Relaxed structures from a DFT study of the gas-phase oxidative addition CoCl2 + SiH2Cl2 → Co(SiH2Cl)Cl3

They can include metastable forms and fragments. Learned potentials proposed many of the starting structures.

A free molecule (4 Cl, 1 Co, 2 H and 1 Si atoms, sextet), relaxed in ωB97X-D3(BJ):
8
pbc="F F F"
Co 0.25 1.325 0.705
Cl 2.284 1.016 1.093
Cl -0.304 2.563 -0.891
Cl -1.136 0.998 2.251
Si -0.298 -1.167 -0.518
H -1.729 -1.184 -0.914
H 0.047 -2.24 0.447
Cl 0.885 -1.311 -2.174
